DFT results

HSE06, on the structure from r²SCAN gives BN (space group Pm-3n) an electronic permittivity in HSE06 of 2.63. Measurements on BN (cubic, F-43m) find an electronic permittivity of 4.5 (300 K).
HSE06, on the structure from r²SCANh predicts that rhombohedral AlRe$_{3}$O$_{12}$ (aluminium perrhenate) (space group R3c, #161) has an electronic permittivity in HSE06 of 2.60.
HSE06, on the structure from r²SCANh gives orthorhombic CaTiO3 (space group Pnma) an electronic permittivity in HSE06 of 5.04. Experiment gives it an electronic permittivity of 6 (from n squared).
HSE06, on the structure from r²SCAN predicts that tetragonal CdZnGe$_{2}$As$_{4}$ (space group I$\bar{4}$, #82) has an electronic permittivity in HSE06 of 12.54.